Computed values

compound & system & method & remark & zero-point-corrected log10 of the reverse reaction rate in s⁻¹ at 125 °C & zero-point-corrected log10 of the reverse reaction rate in s⁻¹ at 400 °C \\
\hline
an N dangling bond (backed by three Ga) near the interface of Si3N4 on the polar faces of Al0.25Ga0.75N & 0.9 Å into the Al0.25Ga0.75N from interface 2, the N face, (000-1), of Al0.25Ga0.75N against Si3N4, total charge 0, reaction: N• + H2 → N-H + H & HSE06 + transition-state theory with a kT/h prefactor & one path at one site in one model; the released atom ends up bonded, not free; not checked against measurements & -0.2 & 5.4 \\
ordinary oxygen site in the vicinity of the interface of amorphous SiO2 on amorphous InGaZnO4 & 6.4 Å into the amorphous InGaZnO4 from interface 1, total charge +1, reaction: O-H → H on another O, sought towards the channel's middle & HSE06 + transition-state theory with a kT/h prefactor & one path at one site in one model; not checked against measurements & 10.8 & 11.9 \\
SiO2 on Si0.75Ge0.25(110) strained to Si & Si dangling bond (backed by three Si, a centre of the Pb family) near the interface, 0.9 Å into the Si0.75Ge0.25 from interface 1, total charge 0, reaction: Si• + H2 → Si-H + H & HSE06 + transition-state theory with a kT/h prefactor & one path at one site in one model; the released atom ends up bonded, not free; the products have a lower arrangement; this method missed its lab check & 5.6 & 8.8 \\
near-interfacial V_O in an amorphous Al2O3/InGaZn4O7 bilayer, both layers amorphous & 6.4 Å into the amorphous InGaZn4O7 from interface 1, total charge +1, reaction: H in the O vacancy → the vacancy + H on a nearby anion & r2SCAN + transition-state theory with a kT/h prefactor & one path at one site in one model; the products have a lower arrangement; not checked against measurements & 2.2 & 6.8 \\
As dangling bond (backed by one Al, one Ga and one In) near the interface of Al₂O₃ on As-terminated In₀.₅Ga₀.₅As(001) & 1.0 Å into the In0.5Ga0.5As from interface 2, the lower As-terminated (001) face of In0.5Ga0.5As against Al2O3, total charge +1, reaction: As-H + H on an anion → bare As + H2 & HISS + transition-state theory with a kT/h prefactor & one path at one site in one model; the bonds that change differ from those named; an end point may not be fully relaxed; more than one step, with one saddle converged; a lower spin state wasn't relaxed; not checked against measurements & 4.2 & 8.0 \\
Si dangling bond back-bonded to three Si atoms near the SiO2/Si(001) interface & 0.7 Å into the Si from interface 2, total charge +1, reaction: Si-H + H on an anion → bare Si + H2 & r2SCAN + transition-state theory with a kT/h prefactor & one path at one site in one model; the same calculation in HSE06 missed its lab check & 7.7 & 10.1 \\
ordinary oxygen site in the vicinity of the interface of amorphous HfO2 on amorphous In2O3 & 2.4 Å into the amorphous In2O3 from interface 1, total charge +1, reaction: O-H → H on another O, sought towards the channel's middle & r2SCAN + transition-state theory with a kT/h prefactor & one path at one site in one model; not checked against measurements & -4.2 & 3.0 \\
O vacancy near the interface between amorphous Al2O3 and bixbyite In2O3(001), Al2O3 on top & 1.2 Å into the amorphous Al2O3 from interface 1, total charge 0, reaction: the O vacancy + H2 → 2 H on its cations & r2SCAN+rVV10 + transition-state theory with a kT/h prefactor & one path at one site in one model; an end point may not be fully relaxed; a lower spin state wasn't relaxed; not checked against measurements & 0.6 & 5.8 \\
dangling bond of N3≡Ga• type near the Al0.25Ga0.75N(0001)/Al2O3 interface & 0.9 Å into the Al0.25Ga0.75N from interface 1, the Ga face, (0001), of Al0.25Ga0.75N against Al2O3, total charge +1, reaction: Ga-H + H on an anion → bare Ga + H2 & HISS + transition-state theory with a kT/h prefactor & one path at one site in one model; not checked against measurements & 9.5 & 11.1 \\
three-coordinated Si dangling-bond site (all three neighbours Si) near the interface of HfO2/SiO2 on a Si(001) substrate & 0.6 Å into the Si from interface 4, the lower (001) face of Si against SiO2, total charge 0, reaction: Si• + NH3 → Si-NH2 + H & HISS + transition-state theory with a kT/h prefactor & one path at one site in one model; the bonds that change differ from those named; the released atom ends up bonded, not free; the products have a lower arrangement; not checked against measurements & 7.4 & 9.9 \\
Si dangling bond bonded to three C atoms near the interface between nitrided SiO2 and the polar faces of 4H-SiC & 0.7 Å into the 4H-SiC from interface 1, the Si face, (0001), of 4H-SiC against nitrided SiO2, total charge 0, reaction: Si• + HF → Si-F + H & r2SCAN + transition-state theory with a kT/h prefactor & one path at one site in one model; the products have a lower arrangement; not checked against measurements & -0.4 & 5.3 \\
near-interface Si dangling-bond defect (two Ge neighbors, one O neighbor) in HfO2/SiO2/strained Si0.75Ge0.25(001) (lattice-matched in plane to Si) & 0.4 Å into the Si0.75Ge0.25 from interface 4, the lower (001) face of Si0.75Ge0.25 against SiO2, total charge 0, reaction: Si-H + H′2 → Si-H′ + HH′ & HSE06 + transition-state theory with a kT/h prefactor & one path at one site in one model; this method missed its lab check & -16.3 & -4.2 \\